rev-vdW-DF2 run on elementary step CH₂N* + * → HCN* + H* on Al₃Ta(110) with Al termination finished: carbon-hydrogen distance in the activated complex (bond being broken) = 1.88 angstrom, magnitude of the imaginary vibrational wavenumber at the saddle point, slab kept rigid = 759 cm⁻¹, transition-state net Bader charge of the adsorbate = -2.30 e, zero-point energy correction to the forward activation energy = -0.20 eV
rev-vdW-DF2 run on CH₃C(CH)O(ads) → CH₃C(C)O(ads) + H(ads) on the Mo(321) surface finished: carbon-hydrogen distance in the activated complex (bond being broken) = 1.41 angstrom, magnitude of the imaginary vibrational wavenumber at the saddle point, slab kept rigid = 624 cm⁻¹, transition-state net Bader charge of the adsorbate = -1.51 e, zero-point energy correction to the forward activation energy = -0.16 eV